[r2SCAN] amorphous In-Ga-Zn oxide (In:Ga:Zn = 2:1:2), Ga atom (bonded to 5 O; to 4 O without the defect; 2.46 Å from the defect) at interstitial H (charge +1; as a hydroxyl; nearest metals Ga at 2.3 Å, Zn at 2.4 Å, Ga at 2.5 Å, Ga at 2.9 Å and In at 3.3 Å) (remark: such values missed their lab check; a learned potential made the glass; includes a lasting rearrangement of the glass): quadrupole coupling C_Q of ⁷¹Ga = 8.2 MHz, field-gradient asymmetry η = 0.61
[HSE06-D3(BJ)//r2SCAN+rVV10] hydroxylated monoclinic ZrO2(-111), with 4.5 bridging OH per nm², reaction O-H* + Ru(tmm)(CO)3 → O-Ru(CO)3(tmm·H)* (Ru(tmm)(CO)3 = tricarbonyl(trimethylenemethane)ruthenium) at a full inhibitor layer of butanethiol (bound by BuSH + OH* → C4H9S* + H2O; 3.0 per nm²), 1.33 nm² cell (remark: not checked against measurements): transition-state energy (relative to the separated reactants) = 0.54 eV, activation barrier (from the adsorbed state) = 1.44 eV, shift of the transition-state energy by the inhibitor (inhibited less uninhibited surface, each at its best site) = 0.35 eV
[r2SCAN] amorphous InGaZnO4 quenched at 3 K/ps, Ga atom (with a share of the trapped electrons; neighbours O at 1.94, 1.94 and 1.96 Å; nearest metal Zn at 2.44 Å; 1.39 Å from the defect) at an O vacancy (charge 0; the missing O was bonded to 1 Ga and 2 Zn; nearest metals Ga at 1.4 Å, Zn at 1.8 Å, Zn at 1.9 Å, Ga at 2.9 Å and Ga at 3.0 Å) (remark: a learned potential made the glass): gain of s electrons in the atom's sphere (relative to the same atom without the defect) = 0.12
[rev-vdW-DF2] MoO(acac) adsorbed on Mo(111), acac: acetylacetonate: net Bader charge on the adsorbate = -1.75 e, work function change on adsorption (one adsorbate per 1.2 nm²) = -0.35 eV, highest harmonic wavenumber of the adsorbate = 3024 cm-1
[transition-state theory on r2SCAN+rVV10] pristine Ru(0001), reaction Hf(NEtMe)4 → Hf(NEtMe)3* + NEtMe* (Hf(NEtMe)4 = tetrakis(ethylmethylamido)hafnium) at a full inhibitor layer of ethanol (bound by EtOH → C2H5O* + ½ H2; 5.7 per nm²), less one molecule per cell,, 1.57 nm² surface unit cell, gas-phase pressure of 10 Pa (remark: not checked against measurements; a product has no bond to the surface, and might desorb; from a constrained structure, not a true saddle; includes a rearrangement of the surface; the inhibitors move aside, over an unknown barrier; the product can fall back, so it assumes a further step that takes 1 s; with estimated vibrations): log10 of the net rate per site in s⁻¹, ignoring competing reactions (150 °C) = -8.0, log10 of the net rate per site in s⁻¹, ignoring competing reactions (250 °C) = -7.9, log10 of the net rate per site in s⁻¹, ignoring competing reactions (350 °C) = -9.4
[LAK on r2SCAN geometries] amorphous In-Ga-Zn oxide (In:Ga:Zn = 2:1:1), In atom (bonded to 5 O at 2.04 to 2.23 Å), defect-free, quenched sample 1 (remark: such values missed their lab check, which had only other elements; a learned potential made the glass): quadrupole coupling C_Q of ¹¹⁵In = 169 MHz
[transition-state theory on HSE06-D3(BJ)//r2SCAN+rVV10] clean silicon (001) 2×1 surface under an equibiaxial in-plane strain of +1.5%, reaction SiH4(g) → SiH3* + H* (dissociative adsorption) at the two atoms of one dimer (bare Si and bare Si), slab model with a 2.44 nm² lateral cell (remark: r2SCAN+rVV10 missed its lab check on barriers): log10 of the rate constant of crossing the barrier in s⁻¹ (from the adsorbed state, 800 °C) = 11.0, log10 of the rate constant of crossing the barrier in s⁻¹ (from the adsorbed state, 1000 °C) = 11.2
[r2SCAN] sulfur at the coincidence-lattice interface of ruthenium (0001) with the titanium-terminated (111) face of TiN, 1 solute per 1.01 nm², 16:13 surface unit cell match, twist angle 13.9°, TiN strain 0.3% and 0.3% (remark: this method missed its lab check; an idealized interface, with no sites tried inside the TiN; the conductor would break within itself first): Rice-Wang change in the work of separation per solute atom (negative if embrittling) (solute on the TiN fracture surface) = -3.84 eV, change in the work of separation per area (solute on the TiN fracture surface) = -0.61 J/m²